At the DFT (PBEsol) level, the (010) face of orthorhombic VNbTi2O8 (Imm2) (9.8 Å slab) shows a net magnetic moment μ of 0.17 μB/atom.